NbW$_2$MoS$_8$ (#156), neutral S-site vacancy (site 7 of 8), vs. pure elements, 36 atoms/cell
functional: vdW-DF-cx
remark: doubtful: it includes the strain energy of another functional's geometry
E$_{form}$: 3.57 eV

HfTiCl$_8$ (#2)
functional: PBE+D3(BJ)
ΔH$_f$: -1.80 eV/atom

CdZnAsPS6 (P1)
functional: PET-OMat-S+D3(BJ) (machine-learned potential)
ΔH$_f$: -0.40 eV/atom

Hf$_3$ZrN$_4$ (#221), neutral N-site vacancy (next to 6 Hf), calculated in a cell of 32 atoms
functional: DFT (LDA)
density of electronic states g(E) within roughly 0.4 eV on either side of the Fermi level: 0.323 states/eV per atom

AgRu (11-20) surface (#187), 5.4 Å thick
functional: DFT-r2SCAN
workfunction: 4.53 eV

B2 HfCo, substitutional W impurity at the Hf site, on 1 of 16 sublattice sites
functional: DFT-PBEsol
remark: not the ground state
density of electronic states g(E) within roughly 0.4 eV on either side of the Fermi level: 0.985 states/eV per atom
spin polarisation in the vicinity of the Fermi level: -7.67 %
largest local spin magnetic moment μ$_{spin}$: 0.754 μB

SnSi$_5$Ge$_6$ (#156), neutral Ge-site vacancy (site 1 of 6), vs. pure elements, 36 atoms/cell
functional: DFT-PBE
remark: doubtful: it includes the strain energy of another functional's geometry
E$_{form}$: 2.18 eV

Al3GaP4 (P-43m)
functional: PET-MAD-S 1.6+D3(BJ) (machine-learned potential)
volume per atom: 20.2 Å³ per atom

AlVC2 (P3m1), W substituting for V (5-fold site), under +2% of biaxial strain in the (0001) plane (on the ordered crystal's own axes), 1 in 8
functional: DFT-PBEsol
substitution energy E$_{sub}$: 0.42 eV

TaMoS$_4$ (#12), two-dimensional structure, 1 monolayer
functional: rev-vdW-DF2
density of electronic states g(E) within roughly 0.2 eV on either side of the Fermi level: 0.496 states/eV per atom

Mg3STe2 (P-3m1), (11-20) surface, 6.0 Å film
functional: DFT-PBEsol
remark: doubtful: the gap is so narrow that the bands may be crossed or inverted
calculated direct gap E$_g$,dir: 0.020 eV

RuWO$_5$ (#51)
functional: DFT-PBE
density of electronic states g(E) within roughly 0.4 eV on either side of the Fermi level: 0.207 states/eV per atom